First-principles data

tetragonal Au3Zn in P4/mmm by vdW-DF-cx (remark: without LO-TO splitting) → highest optical phonon frequency at Γ 176 cm^-1
tetragonal YScSb in P4/nmm by PBEsol → basal-plane resistivity scaling figure of merit (ρ0λ) 14.18 10⁻¹⁶ Ω m², product of resistivity and electron mean free path along the c direction 67.02 10⁻¹⁶ Ω m², Poisson's ratio (Hill) 0.254, polycrystalline longitudinal elastic wave velocity vl 4.881 km/s, transverse acoustic velocity vT in polycrystalline form 2.805 km/s, Debye temperature ΘD from the average sound velocity 318.3 K